Computed values

MgScHfS4 (space group Imma) by r²SCAN → shear modulus 27.1 GPa, E-modulus 73.3 GPa, Poisson ratio 0.35, density ρ 4.17 g cm⁻³, bulk modulus B 81.8 GPa, elastic anisotropy (universal index) 0.45
KCu2NbSe4 (space group Ama2) by r²SCAN+rVV10 → shear modulus 12.5 GPa, E-modulus 32.5 GPa, Poisson ratio 0.30, density ρ 4.72 g cm⁻³, bulk modulus B 26.3 GPa, elastic anisotropy (universal index) 1.2
ScCu (space group Pnma) by r²SCAN → shear modulus 30.3 GPa, E-modulus 81.8 GPa, Poisson ratio 0.35, density ρ 5.11 g cm⁻³, bulk modulus B 89.1 GPa, elastic anisotropy (universal index) 0.56
Ge₂La₅Ru (space group Pbam, No. 55) by r²SCAN → shear modulus 24.5 GPa, E-modulus 63.8 GPa, Poisson ratio 0.30, density ρ 6.76 g cm⁻³, bulk modulus B 52.0 GPa, elastic anisotropy (universal index) 0.27
FFeO₃Te (space group P2₁/c, No. 14) by r²SCAN+U → shear modulus 39.5 GPa, E-modulus 99.4 GPa, Poisson ratio 0.26, density ρ 5.15 g cm⁻³, bulk modulus B 62.5 GPa, elastic anisotropy (universal index) 0.70
Sc2Al3 (space group Fdd2) by r²SCAN → shear modulus 48.6 GPa, E-modulus 122 GPa, Poisson ratio 0.25, density ρ 2.95 g cm⁻³, bulk modulus B 82.8 GPa, elastic anisotropy (universal index) 0.80
Al₃Hf₂Ir (space group P6₃/mmc, No. 194) by r²SCAN → shear modulus 104 GPa, E-modulus 257 GPa, Poisson ratio 0.24, density ρ 10.5 g cm⁻³, bulk modulus B 162 GPa, elastic anisotropy (universal index) 0.09
BaCaNiZn (space group R3m, No. 160) by r²SCAN+rVV10 → shear modulus 8.9 GPa, E-modulus 23.9 GPa, Poisson ratio 0.34, density ρ 4.15 g cm⁻³, bulk modulus B 24.0 GPa, elastic anisotropy (universal index) 1.6
MoRh₆W (space group P6̄m2, No. 187) by r²SCAN → shear modulus 146 GPa, E-modulus 377 GPa, Poisson ratio 0.29, density ρ 13.3 g cm⁻³, bulk modulus B 304 GPa, elastic anisotropy (universal index) 0.07
Ir₂Ta₅V (space group P4̄m2, No. 115) by r²SCAN → shear modulus 133 GPa, E-modulus 341 GPa, Poisson ratio 0.28, density ρ 16.9 g cm⁻³, bulk modulus B 257 GPa, elastic anisotropy (universal index) 0.46
In₅RhSc (space group P4/mmm, No. 123) by r²SCAN → shear modulus 35.3 GPa, E-modulus 92.9 GPa, Poisson ratio 0.31, density ρ 7.86 g cm⁻³, bulk modulus B 83.1 GPa, elastic anisotropy (universal index) 0.16
CrO₆SnZr (space group P4₂nm, No. 102) by r²SCAN+U → shear modulus 91.9 GPa, E-modulus 242 GPa, Poisson ratio 0.32, density ρ 5.76 g cm⁻³, bulk modulus B 219 GPa, elastic anisotropy (universal index) 1.5
La₂OScSn (space group P4/mmm, No. 123) by r²SCAN → shear modulus 33.7 GPa, E-modulus 87.2 GPa, Poisson ratio 0.29, density ρ 6.43 g cm⁻³, bulk modulus B 65.4 GPa, elastic anisotropy (universal index) 2.5
marcasite-type As₂Os by r²SCAN → shear modulus 134 GPa, E-modulus 322 GPa, Poisson ratio 0.20, density ρ 11 g cm⁻³, bulk modulus B 178 GPa, elastic anisotropy (universal index) 0.45 [experiment: density 11.19 g/cm³ (marcasite, from X-ray cell)]
AgMg₅Ni₄ (space group P4/mmm, No. 123) by r²SCAN → shear modulus 46.6 GPa, E-modulus 119 GPa, Poisson ratio 0.28, density ρ 5.28 g cm⁻³, bulk modulus B 88.7 GPa, elastic anisotropy (universal index) 1.3
Mg₂O₃Zn (space group P3̄m1, No. 164) by r²SCAN → shear modulus 104 GPa, E-modulus 261 GPa, Poisson ratio 0.25, density ρ 4.75 g cm⁻³, bulk modulus B 175 GPa, elastic anisotropy (universal index) 0.46
Hf₅N₆Sc (space group C2/m, No. 12) by r²SCAN → shear modulus 173 GPa, E-modulus 428 GPa, Poisson ratio 0.24, density ρ 12.3 g cm⁻³, bulk modulus B 271 GPa, elastic anisotropy (universal index) 0.29
PtSc₂Sn₂ (space group C2/m, No. 12) by r²SCAN → shear modulus 37.2 GPa, E-modulus 98.8 GPa, Poisson ratio 0.33, density ρ 8.02 g cm⁻³, bulk modulus B 95.0 GPa, elastic anisotropy (universal index) 0.81
Sb₂Sc₆SeTe₃ (space group C2/m, No. 12) by r²SCAN → shear modulus 40.0 GPa, E-modulus 101 GPa, Poisson ratio 0.26, density ρ 5.47 g cm⁻³, bulk modulus B 69.0 GPa, elastic anisotropy (universal index) 0.94
InIrTi₄ (space group C2/m, No. 12) by r²SCAN → shear modulus 70.1 GPa, E-modulus 181 GPa, Poisson ratio 0.29, density ρ 8.23 g cm⁻³, bulk modulus B 146 GPa, elastic anisotropy (universal index) 1.5
Fe5Ir4 (space group I4/mmm) by r²SCAN → shear modulus 95.5 GPa, E-modulus 252 GPa, Poisson ratio 0.32, density ρ 14.7 g cm⁻³, bulk modulus B 229 GPa, elastic anisotropy (universal index) 0.76
C₅La₄Ni₂ (space group Pmm2, No. 25) by r²SCAN → shear modulus 49.3 GPa, E-modulus 128 GPa, Poisson ratio 0.30, density ρ 6.52 g cm⁻³, bulk modulus B 104 GPa, elastic anisotropy (universal index) 0.26
Ru₂ScV (space group P4/mmm, No. 123) by r²SCAN → shear modulus 98.7 GPa, E-modulus 255 GPa, Poisson ratio 0.29, density ρ 8.38 g cm⁻³, bulk modulus B 202 GPa, elastic anisotropy (universal index) 0.26
BaCa₂LaTe₄ (space group P2/m, No. 10) by r²SCAN+rVV10 → shear modulus 24.5 GPa, E-modulus 61.7 GPa, Poisson ratio 0.26, density ρ 5.18 g cm⁻³, bulk modulus B 42.9 GPa, elastic anisotropy (universal index) 1.6